First-principles data

Q: What does SevenNet-l3i5 (machine-learned potential) give for ScPt₆Ag (space group P4/mmm)?
A: The Hill shear modulus is 60.85 GPa, the Young's modulus (Voigt–Reuss–Hill average) is 165.7 GPa, the elastic stiffness c11 is 252.7 GPa, the elastic stiffness c12 is 178.3 GPa, the elastic stiffness c13 is 169.7 GPa and the elastic stiffness c33 is 258.0 GPa.

Task: estimate the LDA result for YSiO (space group R3̄m).
Answer: E_form -2.43 eV atom⁻¹

Task: estimate the r2SCAN-L result for BeMg₆Te₇ (space group R3).
Answer: m_e* 0.41 mₑ

Q: What does GW (G0W0@r2SCAN) give for ZnAl₂O₄ (space group P4̄2m) (on the lattice of CdAl2O4)?
A: The computed E_g^dir is 4.992 eV.